Simulation summary

At the r²SCAN+U level, CoLaF7 in P2_1/c shows a minimum cobalt–fluorine bond distance d_min of 1.78 angstrom and a minimum lanthanum–fluorine bond distance d_min of 2.31 angstrom.